First-principles data

r2SCAN gives monoclinic Y20Si12C in P2/m, #10 a formation energy per atom of -0.79 eV per atom.

r2SCAN predicts that orthorhombic ZrPd2Ge in Cmcm, #63 has a formation energy per atom of -0.76 eV per atom.

r2SCAN predicts that Ta2Co12P7 in P-6 has a formation energy per atom of -0.56 eV per atom.

r2SCAN+rVV10 gives orthorhombic Y2Te in Pnma, #62 a formation energy per atom of -1.07 eV per atom.